Computed values

HSE06 ΔSCF on r2SCAN+rVV10 geometries gives a C atom (in C6H14NSi; bonded to 3 H and Si; one of 2 alike) of the adsorbed product of the step O-H* + SiMe3(NC4H8) → O-SiMe2(NC4H8)* + CH4 on hydroxylated α-cristobalite SiO$_2$(101) (single silanols, 4.9 OH/nm²) (coverage 0.61 per nm²) (remark: not checked against measurements; the product may have lower forms) a core-level C 1s binding-energy shift (relative to C bonded to 3 H and Si in gaseous SiMe3(NC4H8)) of 0.36 eV.